When the reaction O-H* + HfCp(OMe)3 → O-Hf(OMe)3* + CpH (HfCp(OMe)3 = (cyclopentadienyl)trimethoxohafnium) at a full inhibitor layer of bis(dimethylamino)dimethylsilane (bound by SiMe2(NMe2)2 + H* → SiC4H12N* + C2H7N; 1.7 per nm²), less one molecule per cell, on amorphous HfO₂ with 6.7 OH/nm² (1.19 nm² supercell) is calculated with rev-vdW-DF2//r²SCAN+rVV10 (remark: not checked against measurements; a higher saddle may lie on the way; one patch of a glass that a learned potential made), the transition-state energy referenced to the reactants at infinite separation is -0.46 eV, the activation energy from the adsorbed state is 1.09 eV and the TS energy on the inhibited surface relative to that on the uninhibited surface, each at its best site is 0.82 eV.